{"compound": "fcc Au (111)", "system": "11.8-Å-thick slab", "method": "GGA-PBEsol", "density of states within about 0.2 eV of the Fermi energy [states/eV per atom]": 0.302}
{"compound": "fluorite-type PtAl2", "space_group": "Fm-3m", "system": "(111) surface, 10.2 Å film", "method": "PW91", "remark": "doubtful", "density of states within about 0.2 eV of the Fermi energy [states/eV per atom]": 0.400}
{"compound": "ordered Ta₀.₅Nb₀.₅N", "space_group": "P3̄m1", "method": "vdW-DF-cx", "density of states within about 0.2 eV of the Fermi energy [states/eV per atom]": 0.272}
{"compound": "ZrTi2N3", "space_group": "C2/m", "system": "(100) surface, 13.0 Å film", "method": "r²SCAN", "density of states within about 0.2 eV of the Fermi energy [states/eV per atom]": 0.378}
{"compound": "Au₃In₂Bi", "space_group": "C2/m", "method": "PBEsol+D3(BJ)", "density of states within about 0.2 eV of the Fermi energy [states/eV per atom]": 0.396}
{"compound": "ordered Sn₀.₅Ge₀.₅", "space_group": "P3̄m1", "method": "revPBE+D3(BJ)", "density of states within about 0.2 eV of the Fermi energy [states/eV per atom]": 0.219}
{"compound": "TiCo₂Al (110)", "space_group": "P4/mmm", "system": "6.2-Å-thick slab", "method": "DFT-LDA", "remark": "doubtful", "density of states within about 0.2 eV of the Fermi energy [states/eV per atom]": 0.577}
{"compound": "TiSiGe (110)", "space_group": "F222", "system": "4.3-Å-thick slab", "method": "r²SCAN", "density of states within about 0.2 eV of the Fermi energy [states/eV per atom]": 0.380}
{"compound": "Pd4S", "space_group": "P-421c", "system": "(100) surface, 10.2 Å film", "method": "GGA-PBEsol", "density of states within about 0.2 eV of the Fermi energy [states/eV per atom]": 0.832}
{"compound": "L12 Ag₃In (111)", "system": "9.6-Å-thick slab", "method": "GGA-PBE", "remark": "doubtful", "density of states within about 0.2 eV of the Fermi energy [states/eV per atom]": 0.400}
{"compound": "MoGeSi (100)", "space_group": "I4mm", "system": "4.9-Å-thick slab", "method": "GGA-PBEsol", "density of states within about 0.2 eV of the Fermi energy [states/eV per atom]": 0.564}
{"compound": "YCo₂Ge₂ (100)", "space_group": "I4/mmm", "system": "7.8-Å-thick slab", "method": "GGA-PBEsol", "density of states within about 0.2 eV of the Fermi energy [states/eV per atom]": 0.840}
{"compound": "TiNiSi (001)", "space_group": "P4/nmm", "system": "12.4-Å-thick slab", "method": "GGA-PBEsol", "density of states within about 0.2 eV of the Fermi energy [states/eV per atom]": 0.564}
{"compound": "face-centered cubic Cu (001)", "system": "16.3-Å-thick slab", "method": "DFT-LDA", "density of states within about 0.2 eV of the Fermi energy [states/eV per atom]": 0.308}
{"compound": "HfTeS₂", "space_group": "P2₁/m", "system": "nanosheet, N = 2 layers", "method": "GGA-PBE", "density of states within about 0.2 eV of the Fermi energy [states/eV per atom]": 0.127}
{"compound": "NbAs₂", "space_group": "I4/mmm", "method": "GGA-PBE", "density of states within about 0.2 eV of the Fermi energy [states/eV per atom]": 0.466, "mean magnitude of the group velocity on the Fermi surface [10⁵ m/s]": 8.089}
{"compound": "CsCl-type MgRh (110)", "system": "11.0-Å-thick slab", "method": "GGA-PBE", "remark": "doubtful", "density of states within about 0.2 eV of the Fermi energy [states/eV per atom]": 0.805}
{"compound": "NiCu (112̄0)", "space_group": "P6̄m2", "system": "7.4-Å-thick slab", "method": "GGA-PBEsol", "density of states within about 0.2 eV of the Fermi energy [states/eV per atom]": 1.263}
{"compound": "CsCl-type HfRu", "method": "GGA-PBE", "density of states within about 0.2 eV of the Fermi energy [states/eV per atom]": 0.235, "mean magnitude of the group velocity on the Fermi surface [10⁵ m/s]": 7.099}
{"compound": "Ta₂Ga₃", "system": "film with its surfaces parallel to the (100) planes, parent-cubic {310} orientation, with a thickness of about 10 Å", "method": "GGA-PBEsol", "density of states within about 0.2 eV of the Fermi energy [states/eV per atom]": 0.581}
{"compound": "PdNi (100)", "space_group": "C2/m", "system": "13.0-Å-thick slab", "method": "GGA-PBE", "density of states within about 0.2 eV of the Fermi energy [states/eV per atom]": 1.652, "spin polarization near the Fermi level [%]": -81.26, "maximum local spin moment [μB]": 0.922}
{"compound": "Hf2CN", "space_group": "P-3m1", "system": "(10-10) surface, 5.5 Å film", "method": "GGA-PBEsol", "density of states within about 0.2 eV of the Fermi energy [states/eV per atom]": 0.754}
{"compound": "VRuSi (110)", "space_group": "F4̄3m", "system": "6.0-Å-thick slab", "method": "GGA-PBEsol", "density of states within about 0.2 eV of the Fermi energy [states/eV per atom]": 1.323}
{"compound": "Cu5Zn", "space_group": "P-3m1", "method": "BLYP", "density of states within about 0.2 eV of the Fermi energy [states/eV per atom]": 0.282}